DFT results

tetragonal SnO2(101) with a hexagonal Na3P(10-10) overlayer by r²SCAN+rVV10 → work of separation (WoS) 1.26 J m-2, shortest interfacial contact distance 2.14 Å, interface dipole (ID) -2.79 eV
Cd(0001) bonded to YOF(0001) by r²SCAN+rVV10 (remark: this method failed a lab check: a work of adhesion's change between two substrates) → interfacial cleavage energy 0.370 J m-2, min(W_sep, 2γ_metal) 0.372 J m-2, contact angle 101 deg
cubic Ge(100) with a cubic BaS(100) overlayer by r²SCAN+rVV10 → work of separation (WoS) 0.549 J m-2, shortest interfacial contact distance 2.39 Å, interface dipole (ID) -1.37 eV
cubic BaS(100) with a monoclinic LuNbO4(010) overlayer, lattice match 2 by r²SCAN+rVV10 → work of separation (WoS) 0.507 J m-2, shortest interfacial contact distance 2.57 Å, interface dipole (ID) 0.844 eV
P4/ncc Sr3SiO5(101) on Fm-3m SrSe(100) by r²SCAN+rVV10 → work of separation (WoS) 0.816 J m-2, shortest interfacial contact distance 2.35 Å, interface dipole (ID) -0.277 eV
Fd-3m MgCu2(111) on Fm-3m Al(111) by r²SCAN+rVV10 → work of separation (WoS) 3.42 J m-2, shortest interfacial contact distance 2.50 Å, ΔΦ (MgCu2 relative to Al) 0.410 eV
tetragonal BaWO4(001) with a cubic Ca(100) overlayer by r²SCAN+rVV10 (remark: this method failed a lab check: work of separation) → work of separation (WoS) 1.24 J m-2
tetragonal InGaAs2(001) [zincblende (100)] with a tetragonal AgIn5Se8(001) overlayer by r²SCAN+rVV10 → work of separation (WoS) 0.817 J m-2, shortest interfacial contact distance 2.51 Å, interface dipole (ID) -0.0513 eV